First-principles data

compound	space group	case	theory	remark	result
ilmenite CdSnO3	R-3, No. 148	p-type transport	r2SCAN with spin–orbit coupling	-	Seebeck coefficient S at room temperature and doping concentration 1e+18 cm⁻³ 816 μV/K; Seebeck coefficient S at room temperature and doping concentration 1e+19 cm⁻³ 618 μV/K; Seebeck coefficient S at room temperature and doping concentration 1e+20 cm⁻³ 420 μV/K; Seebeck coefficient S at room temperature and doping concentration 1e+21 cm⁻³ 224 μV/K
Cu2SiTe2Se	Cmc21, No. 36	p-type transport	HSE06 with spin–orbit coupling	-	Seebeck coefficient S at room temperature and doping concentration 1e+18 cm⁻³ 535 μV/K; Seebeck coefficient S at room temperature and doping concentration 1e+19 cm⁻³ 342 μV/K; Seebeck coefficient S at room temperature and doping concentration 1e+20 cm⁻³ 176 μV/K; Seebeck coefficient S at room temperature and doping concentration 1e+21 cm⁻³ 49 μV/K
Mg3BN3	P4/mmm, No. 123	free carriers (electrons)	HSE06 with spin–orbit coupling	-	Seebeck coefficient S at room temperature and doping concentration 1e+18 cm⁻³ -355 μV/K; Seebeck coefficient S at room temperature and doping concentration 1e+19 cm⁻³ -170 μV/K; Seebeck coefficient S at room temperature and doping concentration 1e+20 cm⁻³ -50 μV/K
IOF3	P212121, No. 19	p-type transport	r2SCAN with spin–orbit coupling	-	Seebeck coefficient S at room temperature and doping concentration 1e+18 cm⁻³ 580 μV/K; Seebeck coefficient S at room temperature and doping concentration 1e+19 cm⁻³ 382 μV/K; Seebeck coefficient S at room temperature and doping concentration 1e+20 cm⁻³ 194 μV/K; Seebeck coefficient S at room temperature and doping concentration 1e+21 cm⁻³ 64 μV/K
K2Zr(BO3)2	R-3m, No. 166	free carriers (electrons)	HSE06 with spin–orbit coupling	-	Seebeck coefficient S at room temperature and doping concentration 1e+18 cm⁻³ -502 μV/K; Seebeck coefficient S at room temperature and doping concentration 1e+19 cm⁻³ -306 μV/K; Seebeck coefficient S at room temperature and doping concentration 1e+20 cm⁻³ -131 μV/K; Seebeck coefficient S at room temperature and doping concentration 1e+21 cm⁻³ -36 μV/K
chalcopyrite LiInSe2	I-42d	holes	HSE06 with spin–orbit coupling	-	Seebeck coefficient S at room temperature and doping concentration 1e+18 cm⁻³ 517 μV/K; Seebeck coefficient S at room temperature and doping concentration 1e+19 cm⁻³ 326 μV/K; Seebeck coefficient S at room temperature and doping concentration 1e+20 cm⁻³ 161 μV/K; Seebeck coefficient S at room temperature and doping concentration 1e+21 cm⁻³ 52 μV/K
Bi2Hg3S2Cl8	C2/m, No. 12	p-type transport	HSE06 with spin–orbit coupling	-	Seebeck coefficient S at room temperature and doping concentration 1e+18 cm⁻³ 664 μV/K; Seebeck coefficient S at room temperature and doping concentration 1e+19 cm⁻³ 466 μV/K; Seebeck coefficient S at room temperature and doping concentration 1e+20 cm⁻³ 268 μV/K; Seebeck coefficient S at room temperature and doping concentration 1e+21 cm⁻³ 76 μV/K
HfGeTe4	Cmc21, No. 36	p-type transport	r2SCAN with spin–orbit coupling	The undoped crystal's own electrons and holes change the coefficient by 10 μV/K or more up to 10¹⁸ per cm³ at 600 K and up to 10¹⁹ at 900 K, and the second set's often at heavier doping and lower temperature too. Those values hang on the gap, and on giving electrons and holes the same relaxation time. r2SCAN usually makes a gap too narrow. HSE06 gives these bands a gap of 0.64 eV	Seebeck coefficient S at room temperature and doping concentration 1e+18 cm⁻³ 370 μV/K; Seebeck coefficient S at room temperature and doping concentration 1e+19 cm⁻³ 187 μV/K; Seebeck coefficient S at room temperature and doping concentration 1e+20 cm⁻³ 70 μV/K; Seebeck coefficient S at room temperature and doping concentration 1e+21 cm⁻³ 34 μV/K
PrPt3B	P4mm, No. 99	free carriers (electrons)	r2SCAN with spin–orbit coupling	The undoped crystal's own electrons and holes change the coefficient by 10 μV/K or more up to 10²⁰ per cm³ at 300 K, up to 10²¹ at 600 K and up to 10²¹ at 900 K, and the second set's often at heavier doping and lower temperature too. Those values hang on the overlap, and on giving electrons and holes the same relaxation time. r2SCAN can close a real gap. In the DFT code and without spin-orbit coupling, HSE06 gives these bands no gap	Seebeck coefficient S at room temperature and doping concentration 1e+18 cm⁻³ -2 μV/K; Seebeck coefficient S at room temperature and doping concentration 1e+19 cm⁻³ -2 μV/K; Seebeck coefficient S at room temperature and doping concentration 1e+20 cm⁻³ -2 μV/K; Seebeck coefficient S at room temperature and doping concentration 1e+21 cm⁻³ -3 μV/K
ScTaS4	P2/m, No. 10	free carriers (electrons)	r2SCAN with spin–orbit coupling	The undoped crystal's own electrons and holes change the coefficient by 10 μV/K or more up to 10¹⁹ per cm³ at 600 K and up to 10²⁰ at 900 K, and the second set's often at heavier doping and lower temperature too. Those values hang on the gap, and on giving electrons and holes the same relaxation time. r2SCAN usually makes a gap too narrow. HSE06 gives these bands a gap of 0.70 eV	Seebeck coefficient S at room temperature and doping concentration 1e+18 cm⁻³ -497 μV/K; Seebeck coefficient S at room temperature and doping concentration 1e+19 cm⁻³ -314 μV/K; Seebeck coefficient S at room temperature and doping concentration 1e+20 cm⁻³ -160 μV/K; Seebeck coefficient S at room temperature and doping concentration 1e+21 cm⁻³ -44 μV/K
NbAs	I41md, No. 109	p-type transport	r2SCAN with spin–orbit coupling	The undoped crystal's own electrons and holes change the coefficient by 10 μV/K or more up to 10²⁰ per cm³ at 300 K, up to 10²⁰ at 600 K and up to 10²¹ at 900 K, and the second set's often at heavier doping and lower temperature too. Those values, of which some even have their sign reversed, hang on the overlap, and on giving electrons and holes the same relaxation time. r2SCAN can close a real gap. HSE06 gives these bands no gap	Seebeck coefficient S at room temperature and doping concentration 1e+18 cm⁻³ -14 μV/K; Seebeck coefficient S at room temperature and doping concentration 1e+19 cm⁻³ -4 μV/K; Seebeck coefficient S at room temperature and doping concentration 1e+20 cm⁻³ 67 μV/K; Seebeck coefficient S at room temperature and doping concentration 1e+21 cm⁻³ 32 μV/K
monoclinic Li2CO3	-	p-type transport	r2SCAN with spin–orbit coupling	The holes are so heavy that they may hop rather than move in bands, which the calculation assumes	Seebeck coefficient S at room temperature and doping concentration 1e+18 cm⁻³ 822 μV/K; Seebeck coefficient S at room temperature and doping concentration 1e+19 cm⁻³ 624 μV/K; Seebeck coefficient S at room temperature and doping concentration 1e+20 cm⁻³ 426 μV/K; Seebeck coefficient S at room temperature and doping concentration 1e+21 cm⁻³ 228 μV/K
CdIn4P4Se	R3m	holes	HSE06 with spin–orbit coupling	-	Seebeck coefficient S at room temperature and doping concentration 1e+18 cm⁻³ 446 μV/K; Seebeck coefficient S at room temperature and doping concentration 1e+19 cm⁻³ 258 μV/K; Seebeck coefficient S at room temperature and doping concentration 1e+20 cm⁻³ 118 μV/K; Seebeck coefficient S at room temperature and doping concentration 1e+21 cm⁻³ 37 μV/K
Bi2Sn3Se6	R-3m, No. 166	free carriers (electrons)	HSE06 with spin–orbit coupling	-	Seebeck coefficient S at room temperature and doping concentration 1e+18 cm⁻³ 66 μV/K; Seebeck coefficient S at room temperature and doping concentration 1e+19 cm⁻³ -110 μV/K; Seebeck coefficient S at room temperature and doping concentration 1e+20 cm⁻³ -81 μV/K
Ba2Sr(PO4)2	R-3m, No. 166	free carriers (electrons)	r2SCAN with spin–orbit coupling	-	Seebeck coefficient S at room temperature and doping concentration 1e+18 cm⁻³ -624 μV/K; Seebeck coefficient S at room temperature and doping concentration 1e+19 cm⁻³ -426 μV/K; Seebeck coefficient S at room temperature and doping concentration 1e+20 cm⁻³ -230 μV/K; Seebeck coefficient S at room temperature and doping concentration 1e+21 cm⁻³ -69 μV/K
TaPtGa	F-43m	electrons	r2SCAN with spin–orbit coupling	The undoped crystal's own electrons and holes change the coefficient by 10 μV/K or more up to 10¹⁸ per cm³ at 900 K, and the second set's often at heavier doping and lower temperature too. Those values hang on the gap, and on giving electrons and holes the same relaxation time. HSE06 gives these bands a gap of 1.49 eV	Seebeck coefficient S at room temperature and doping concentration 1e+18 cm⁻³ -440 μV/K; Seebeck coefficient S at room temperature and doping concentration 1e+19 cm⁻³ -247 μV/K; Seebeck coefficient S at room temperature and doping concentration 1e+20 cm⁻³ -90 μV/K; Seebeck coefficient S at room temperature and doping concentration 1e+21 cm⁻³ -28 μV/K
Ba2Ta2O7	Cmcm, No. 63	free carriers (electrons)	HSE06 with spin–orbit coupling	-	Seebeck coefficient S at room temperature and doping concentration 1e+18 cm⁻³ -554 μV/K; Seebeck coefficient S at room temperature and doping concentration 1e+19 cm⁻³ -357 μV/K; Seebeck coefficient S at room temperature and doping concentration 1e+20 cm⁻³ -173 μV/K; Seebeck coefficient S at room temperature and doping concentration 1e+21 cm⁻³ -66 μV/K
AgCu2PS4	Pmn21, No. 31	p-type transport	r2SCAN with spin–orbit coupling	-	Seebeck coefficient S at room temperature and doping concentration 1e+18 cm⁻³ 472 μV/K; Seebeck coefficient S at room temperature and doping concentration 1e+19 cm⁻³ 278 μV/K; Seebeck coefficient S at room temperature and doping concentration 1e+20 cm⁻³ 115 μV/K; Seebeck coefficient S at room temperature and doping concentration 1e+21 cm⁻³ 61 μV/K
KTiPSe5	C2/m, No. 12	free carriers (electrons)	r2SCAN with spin–orbit coupling	The undoped crystal's own electrons and holes change the coefficient by 10 μV/K or more up to 10¹⁹ per cm³ at 900 K, and the second set's often at heavier doping and lower temperature too. Those values hang on the gap, and on giving electrons and holes the same relaxation time. r2SCAN usually makes a gap too narrow. HSE06 gives these bands a gap of 1.63 eV	Seebeck coefficient S at room temperature and doping concentration 1e+18 cm⁻³ -627 μV/K; Seebeck coefficient S at room temperature and doping concentration 1e+19 cm⁻³ -429 μV/K; Seebeck coefficient S at room temperature and doping concentration 1e+20 cm⁻³ -232 μV/K; Seebeck coefficient S at room temperature and doping concentration 1e+21 cm⁻³ -46 μV/K
cubic Na3Sb	Fm-3m	electrons	HSE06 with spin–orbit coupling	-	Seebeck coefficient S at room temperature and doping concentration 1e+18 cm⁻³ -250 μV/K; Seebeck coefficient S at room temperature and doping concentration 1e+19 cm⁻³ -156 μV/K; Seebeck coefficient S at room temperature and doping concentration 1e+20 cm⁻³ -75 μV/K
Zn2BeO3	Imm2, No. 44	free carriers (electrons)	HSE06 with spin–orbit coupling	-	Seebeck coefficient S at room temperature and doping concentration 1e+18 cm⁻³ -353 μV/K; Seebeck coefficient S at room temperature and doping concentration 1e+19 cm⁻³ -168 μV/K; Seebeck coefficient S at room temperature and doping concentration 1e+20 cm⁻³ -48 μV/K
BaAg2SnSeS3	P1, No. 1	p-type transport	HSE06 with spin–orbit coupling	-	Seebeck coefficient S at room temperature and doping concentration 1e+18 cm⁻³ 389 μV/K; Seebeck coefficient S at room temperature and doping concentration 1e+19 cm⁻³ 200 μV/K; Seebeck coefficient S at room temperature and doping concentration 1e+20 cm⁻³ 63 μV/K
α-La2W2O9	-	free carriers (electrons)	r2SCAN with spin–orbit coupling	The electrons are so heavy that they may hop rather than move in bands, which the calculation assumes	Seebeck coefficient S at room temperature and doping concentration 1e+18 cm⁻³ -678 μV/K; Seebeck coefficient S at room temperature and doping concentration 1e+19 cm⁻³ -480 μV/K; Seebeck coefficient S at room temperature and doping concentration 1e+20 cm⁻³ -284 μV/K; Seebeck coefficient S at room temperature and doping concentration 1e+21 cm⁻³ -96 μV/K
PbS	Cmcm	electrons	r2SCAN with spin–orbit coupling	The undoped crystal's own electrons and holes change the coefficient by 10 μV/K or more up to 10¹⁸ per cm³ at 900 K, and the second set's often at heavier doping and lower temperature too. Those values hang on the gap, and on giving electrons and holes the same relaxation time. r2SCAN usually makes a gap too narrow. HSE06 gives these bands a gap of 1.29 eV	Seebeck coefficient S at room temperature and doping concentration 1e+18 cm⁻³ -506 μV/K; Seebeck coefficient S at room temperature and doping concentration 1e+19 cm⁻³ -320 μV/K; Seebeck coefficient S at room temperature and doping concentration 1e+20 cm⁻³ -160 μV/K; Seebeck coefficient S at room temperature and doping concentration 1e+21 cm⁻³ -46 μV/K
Zn3BeS4	I-42m	holes	r2SCAN with spin–orbit coupling	-	Seebeck coefficient S at room temperature and doping concentration 1e+18 cm⁻³ 570 μV/K; Seebeck coefficient S at room temperature and doping concentration 1e+19 cm⁻³ 375 μV/K; Seebeck coefficient S at room temperature and doping concentration 1e+20 cm⁻³ 200 μV/K; Seebeck coefficient S at room temperature and doping concentration 1e+21 cm⁻³ 71 μV/K
MgRuSn4	I4/mcm, No. 140	free carriers (electrons)	r2SCAN with spin–orbit coupling	The undoped crystal's own electrons and holes change the coefficient by 10 μV/K or more up to 10²¹ per cm³ at 300 K, up to 10²¹ at 600 K and up to 10²¹ at 900 K, and the second set's often at heavier doping and lower temperature too. Those values hang on the overlap, and on giving electrons and holes the same relaxation time. HSE06 gives these bands no gap	Seebeck coefficient S at room temperature and doping concentration 1e+18 cm⁻³ -1 μV/K; Seebeck coefficient S at room temperature and doping concentration 1e+19 cm⁻³ -2 μV/K; Seebeck coefficient S at room temperature and doping concentration 1e+20 cm⁻³ -6 μV/K; Seebeck coefficient S at room temperature and doping concentration 1e+21 cm⁻³ -26 μV/K
AgSnVO5	C2/c, No. 15	free carriers (electrons)	r2SCAN with spin–orbit coupling	-	Seebeck coefficient S at room temperature and doping concentration 1e+18 cm⁻³ -528 μV/K; Seebeck coefficient S at room temperature and doping concentration 1e+19 cm⁻³ -332 μV/K; Seebeck coefficient S at room temperature and doping concentration 1e+20 cm⁻³ -150 μV/K; Seebeck coefficient S at room temperature and doping concentration 1e+21 cm⁻³ -40 μV/K
BaZnAsF	P4/nmm	holes	HSE06 with spin–orbit coupling	-	Seebeck coefficient S at room temperature and doping concentration 1e+18 cm⁻³ 487 μV/K; Seebeck coefficient S at room temperature and doping concentration 1e+19 cm⁻³ 291 μV/K; Seebeck coefficient S at room temperature and doping concentration 1e+20 cm⁻³ 120 μV/K; Seebeck coefficient S at room temperature and doping concentration 1e+21 cm⁻³ 44 μV/K
NaMgAs	P4/nmm	holes	r2SCAN with spin–orbit coupling	-	Seebeck coefficient S at room temperature and doping concentration 1e+18 cm⁻³ 547 μV/K; Seebeck coefficient S at room temperature and doping concentration 1e+19 cm⁻³ 357 μV/K; Seebeck coefficient S at room temperature and doping concentration 1e+20 cm⁻³ 201 μV/K; Seebeck coefficient S at room temperature and doping concentration 1e+21 cm⁻³ 74 μV/K
orthorhombic SrHfO3	Pnma, No. 62	free carriers (electrons)	r2SCAN with spin–orbit coupling	-	Seebeck coefficient S at room temperature and doping concentration 1e+18 cm⁻³ -499 μV/K; Seebeck coefficient S at room temperature and doping concentration 1e+19 cm⁻³ -306 μV/K; Seebeck coefficient S at room temperature and doping concentration 1e+20 cm⁻³ -140 μV/K; Seebeck coefficient S at room temperature and doping concentration 1e+21 cm⁻³ -48 μV/K
GaNbO4	I-4	electrons	HSE06 with spin–orbit coupling	-	Seebeck coefficient S at room temperature and doping concentration 1e+18 cm⁻³ -491 μV/K; Seebeck coefficient S at room temperature and doping concentration 1e+19 cm⁻³ -301 μV/K; Seebeck coefficient S at room temperature and doping concentration 1e+20 cm⁻³ -159 μV/K; Seebeck coefficient S at room temperature and doping concentration 1e+21 cm⁻³ -64 μV/K
Ag2InAlTe4	I-4, No. 82	free carriers (electrons)	r2SCAN with spin–orbit coupling	-	Seebeck coefficient S at room temperature and doping concentration 1e+18 cm⁻³ -219 μV/K; Seebeck coefficient S at room temperature and doping concentration 1e+19 cm⁻³ -76 μV/K; Seebeck coefficient S at room temperature and doping concentration 1e+20 cm⁻³ -53 μV/K